r²SCAN molecular dynamics predicts that a recoiling Se atom in WSe2 (2H polytype, bonded to 3 W, 150-atom cell at 0 K, at r2SCAN+rVV10's lattice, kicked along [0.7 0.3 -1 0.48], 31° from pointing at a bonded neighbour, on a line that passes 0.9 Å from the Se atom 4.6 Å ahead, one trajectory after a recoil of 67.5 eV) has a recoil atom displacement after 61.02 fs of 4.40 angstrom, a recoil atom displacement after 93.95 fs of 5.52 angstrom, a recoil atom displacement after 140.2 fs of 5.96 angstrom, a recoil atom displacement after 206.88 fs of 4.61 angstrom, a recoil atom displacement after 308.22 fs of 4.21 angstrom and a recoil atom displacement after 463.01 fs of 4.57 angstrom.
r²SCAN molecular dynamics predicts that a PKA on the In sublattice of InP (space group F-43m, cubic) (one 15.7 eV recoil event along [0.27 -0.77 1] in a 144-atom cell at 0 K, 4-fold coordinated by P, launched 48° from the vector to a bonded neighbour, initial line of flight passing 1.0 Å from the In atom 4.0 Å ahead) has a recoil atom displacement after 7.4 fs of 0.38 angstrom, a recoil atom displacement after 11.87 fs of 0.60 angstrom, a recoil atom displacement after 16.47 fs of 0.82 angstrom, a recoil atom displacement after 23.66 fs of 1.16 angstrom, a recoil atom displacement after 33.8 fs of 1.60 angstrom and a recoil atom displacement after 50.74 fs of 2.26 angstrom.
r²SCAN molecular dynamics predicts that a PKA on the S sublattice of MoS2 (2H, PKA with 3 Mo neighbours, 150 atoms, T = 0 K, r2SCAN+rVV10 lattice, ≈3° from one bond vector, heading into that neighbour, 3° from the closest bond vector, θ_c = 47°, passing 0.1 Å from the Mo atom 2.4 Å ahead, one run with E_PKA = 24.8 eV) has a recoil atom displacement after 444.8 fs of 5.50 angstrom and a recoil atom displacement after 661.67 fs of 5.37 angstrom.
r²SCAN molecular dynamics predicts that a recoiling F atom in AlF3 (α-AlF3 structure, bonded to 2 Al, 176-atom cell at 0 K, kicked about 3° off the line of one of its bonds, away from that neighbour, 29° from pointing at a bonded neighbour, 57° from the c axis, on a line that passes 0.8 Å from the F atom 5.0 Å ahead, one trajectory after a recoil of 39.1 eV) has a recoil atom displacement after 30.71 fs of 2.58 angstrom, a recoil atom displacement after 46.53 fs of 2.66 angstrom, a recoil atom displacement after 67.36 fs of 2.88 angstrom, a recoil atom displacement after 102.41 fs of 3.77 angstrom, a recoil atom displacement after 153.81 fs of 3.45 angstrom and a recoil atom displacement after 227.25 fs of 2.99 angstrom.
r²SCAN molecular dynamics predicts that a PKA on the Al sublattice of AlSb (space group F-43m, cubic) (PKA bonded to 4 Sb, 144-atom supercell, T = 0 K, recoil about 3° off [-1-1-1] and 68° from the direction to a bonded neighbor, impact parameter 2.3 Å with the Sb atom 4.6 Å ahead, single trajectory at a PKA energy of 24.8 eV) has a recoil atom displacement after 35.62 fs of 4.38 angstrom, a recoil atom displacement after 54.31 fs of 6.37 angstrom, a recoil atom displacement after 80.8 fs of 5.10 angstrom, a recoil atom displacement after 120.89 fs of 2.17 angstrom, a recoil atom displacement after 179.8 fs of 0.36 angstrom and a recoil atom displacement after 271 fs of 3.59 angstrom.
r²SCAN molecular dynamics predicts that a PKA on the Ga sublattice of GaSb (space group F-43m, cubic) (PKA bonded to 4 Sb, 144-atom supercell, T = 0 K, recoil about 3° off [111] and 3° from the direction to a bonded neighbor, impact parameter 0.1 Å with the Sb atom 2.6 Å ahead, single trajectory at a PKA energy of 14.3 eV) (remark: the pseudopotentials are a few % off in the closest collision) has a recoil atom displacement after 655.37 fs of 3.84 angstrom and a recoil atom displacement after 977.87 fs of 5.32 angstrom.
r²SCAN molecular dynamics gives a PKA on the Al sublattice of AlAs (space group F-43m, cubic) (one 10.9 eV recoil event along [0.27 -0.77 1] in a 144-atom cell at 0 K, 4-fold coordinated by As, launched 48° from the vector to a bonded neighbour, initial line of flight passing 1.0 Å from the Al atom 3.9 Å ahead) a recoil atom displacement after 3.84 fs of 0.34 angstrom, a recoil atom displacement after 5.14 fs of 0.45 angstrom, a recoil atom displacement after 7.82 fs of 0.67 angstrom, a recoil atom displacement after 10.64 fs of 0.89 angstrom, a recoil atom displacement after 16.74 fs of 1.33 angstrom and a recoil atom displacement after 24.86 fs of 1.86 angstrom.
r²SCAN molecular dynamics gives a recoiling O atom in InGaZnO4 (layered, Ga/Zn-ordered structure, axes b < a < c, bonded to 3 In and 1 Zn, 182-atom cell at 0 K, kicked about 3° off [010], 43° from pointing at a bonded neighbour, on a line that passes 0.2 Å from the O atom 3.3 Å ahead, one trajectory after a recoil of 14.3 eV) (remark: may be off, as a trajectory didn't conserve energy well) a recoil atom displacement after 2.57 fs of 0.34 angstrom, a recoil atom displacement after 4.29 fs of 0.55 angstrom, a recoil atom displacement after 6.02 fs of 0.76 angstrom, a recoil atom displacement after 8.77 fs of 1.06 angstrom, a recoil atom displacement after 12.86 fs of 1.44 angstrom and a recoil atom displacement after 18.41 fs of 1.91 angstrom.